Q: What does r²SCAN give for a neutral H interstitial in FeNiAs (P31m) (27-atom cell) (remark: not the ground state)?
A: The maximum host-atom displacement Δr<sub>max</sub> is 0.441 angstrom.

Q: What does r²SCAN+D3(BJ) give for the Li<sub>i</sub><sup>0</sup> defect in bismuth thiobromide (P2<sub>1</sub>/m) (supercell of 24 atoms)?
A: The maximum host-atom displacement Δr<sub>max</sub> is 0.538 angstrom.

Q: What does r²SCAN give for the V<sub>Ag</sub><sup>0</sup> defect (10-fold site) in Ag<sub>5</sub>Ge<sub>2</sub>O<sub>6</sub> (P-31m) (supercell of 39 atoms)?
A: The maximum host-atom displacement Δr<sub>max</sub> is 0.230 angstrom.

Q: What does r²SCAN give for the N<sub>i</sub><sup>0</sup> defect in Au<sub>5</sub>GaSc<sub>6</sub> (C2/m) (supercell of 36 atoms)?
A: The maximum host-atom displacement Δr<sub>max</sub> is 0.676 angstrom.

Task: estimate the rVV10 result for the Li<sub>i</sub><sup>0</sup> defect in BFS (Amm2) (supercell of 24 atoms).
Answer: maximum host-atom displacement Δr<sub>max</sub> 0.448 angstrom

Q: What does r²SCAN give for the V<sub>Pd</sub><sup>0</sup> defect in Ca<sub>2</sub>NPdRh (P4/mmm) (supercell of 40 atoms)?
A: The maximum host-atom displacement Δr<sub>max</sub> is 0.072 angstrom.

Task: estimate the r²SCAN result for the V<sub>O</sub><sup>0</sup> defect in IrLaO<sub>6</sub>Sb (P312) (supercell of 27 atoms).
Answer: maximum host-atom displacement Δr<sub>max</sub> 0.270 angstrom

Task: estimate the r²SCAN result for a neutral Cr interstitial in Cr2Ta2C3 (P-1) (35-atom cell).
Answer: maximum host-atom displacement Δr<sub>max</sub> 0.146 angstrom